Simulation summary

According to DFT-r2SCAN, the NbPdSi(112) surface (space group No. 62) has a γ_surf of 2.1 J/m2.

According to DFT-r2SCAN, the Li6Mg(41-50) surface (space group No. 148) has a γ_surf of 0.6 J/m2.